With r2SCAN meta-GGA, we obtain for indium replacing germanium at the interface between NiGe(101) and Ge(111) (2D concentration of 0.9×10¹⁴ atoms per cm²) (remark: the Fermi level reaches a band edge; an idealized interface; this method failed its lab check) an n-type SBH modulation by the interfacial dopant, relative to the undoped contact of 0.04 eV.

With r2SCAN+rVV10 with HSE06 band edges, we obtain for CuAu(101) bonded to LaScO₃(001) a φ_Bn of 2.66 eV.

Calculations on Pnma LaLuO₃(111) covered by I4₁/amd Mo₂N(101) with r2SCAN+rVV10 with HSE06 band edges (remark: this method failed a lab check: a barrier's change between two metals on one substrate) yield a φ_Bn of 3.10 eV and a φ_Bp of 3.46 eV.

With r2SCAN+rVV10, we obtain for a P6₃mc CdSe(101̄0)/P3₁21 BaZnO₂(101̄0) junction a work of interfacial separation of 0.98 J/m², a minimum distance across the interface d_min of 2.20 angstrom and a dipole-induced potential shift at the interface of 1.10 eV.

Calculations on a P3̄m1 Sb₂Te(0001)/P3̄m1 Ge₂Sb₂Te₅(0001) junction with r2SCAN+rVV10 (remark: this method failed a lab check: work of separation) yield a work of interfacial separation of 0.39 J/m².

With HSE06 + SOC, we obtain for the junction between InAs and In₀.₆₂₅Al₀.₃₇₅As₀.₅Sb₀.₅ on InAs(001) a conduction band offset of In₀.₆₂₅Al₀.₃₇₅As₀.₅Sb₀.₅ with respect to InAs of 0.745 eV, a valence band offset of InAs with respect to In₀.₆₂₅Al₀.₃₇₅As₀.₅Sb₀.₅ of -0.257 eV, a computed band gap of InAs of 0.300 eV and a computed band gap of In₀.₆₂₅Al₀.₃₇₅As₀.₅Sb₀.₅ of 0.787 eV.

Calculations on P3121 Te(10-10) on I-42d MgSiAs2(001) with r2SCAN+rVV10 yield a work of interfacial separation of 0.80 J/m², a minimum distance across the interface d_min of 2.50 angstrom and a dipole-induced potential shift at the interface of -0.38 eV.

With r2SCAN+rVV10, we obtain for a P6₃/mmc PtSn(101̄1)/Pmn2₁ Ag₃PSe₄(010) junction a minimum distance across the interface d_min of 2.46 angstrom and a dipole-induced potential shift at the interface of -0.22 eV.